Computed values

Compound  Space group  Theory  Result
Cu: the Cu(100) surface with 1 O and 1 H added, structure 65b68d  -  r²SCAN  total energy change from the initial state -0.93 eV
LaPtH  P-6m2  r2SCAN+rVV10  magnetization M 0.00 Bohr magnetons per atom